Task: estimate the DFT (PBEsol) result for ScBi₂FeO₆ [R3] (-1.2% uniaxial strain along [0001]).
Answer: highest spin moment of any atom 3.936 μB, total energy per atom referenced to zero strain 0.828 meV atom⁻¹ and axial stress under uniaxial loading (tensile positive) -1.407 GPa

Q: What does PBE+U give for BaAgVF₆ [P3̄1c]?
A: The highest spin moment of any atom is 1.900 μB.

Q: What does DFT (PBE) give for Ca₂CoSi₃ [Pnnm]?
A: The highest spin moment of any atom is 0.000 μB.

Task: estimate the r2SCAN+rVV10 result for Co₂TiWO₈ [Amm2] (remark: not the ground state).
Answer: highest spin moment of any atom 2.818 μB

Task: estimate the DFT (r2SCAN) result for Na6MnV2F18 [P1].
Answer: highest spin moment of any atom 2.840 μB

Task: estimate the DFT (r2SCAN) result for Cs2LiFeF6 [P-3m1] (on the lattice of Rb2LiFeF6).
Answer: highest spin moment of any atom 4.230 μB

Q: What does DFT (LDA) give for ordered MnSe₀.₂₅Te₀.₇₅ [P4mm] (+0.5% biaxial strain in the (001) plane)?
A: The highest spin moment of any atom is 3.401 μB.

As measured, MnBr2 (P-3m1) has an ordered moment of 5 μB (CdI2 type, for Mn).
Q: What does LDA (VWN) give for manganese(II) bromide (MnBr₂) [P3̄m1] (remark: not the ground state)?
A: The highest spin moment of any atom is 4.473 μB.

Task: estimate the DFT (r2SCAN) result for KCoGaF₆ [Imma].
Answer: highest spin moment of any atom 2.760 μB

Task: estimate the DFT (PBEsol) result for LiCuO₂ [R3̄m] (remark: not the ground state).
Answer: highest spin moment of any atom 0.927 μB

Q: What does DFT (PBE) give for Rh₅CoNiB₃ [Cm]?
A: The highest spin moment of any atom is 1.380 μB.

Measurements on unstrained Cr2O3 (corundum, R-3c) find an ordered moment of 2.76 μB (for Cr, extrapolated to 0 K).
Q: What does r2SCAN+rVV10 give for chromia (Cr₂O₃) [R3̄c] (+2% biaxial strain in the (10-10) plane, other dimensions held)?
A: The highest spin moment of any atom is 2.822 μB.

Task: estimate the DFT (r2SCAN) result for Fe₃AsO₇ [R3m].
Answer: highest spin moment of any atom 4.040 μB

Task: estimate the PBE+U result for Na₂Ni₂B₂O₇ [Cc].
Answer: highest spin moment of any atom 2.060 μB

Task: estimate the DFT (r2SCAN) result for FeVO3F [Cmc21].
Answer: highest spin moment of any atom 4.040 μB

Q: What does hybrid DFT (HSE06) give for VMoCl₆ [P3̄1m] (on the lattice of VMoBr6)?
A: The highest spin moment of any atom is 2.002 μB.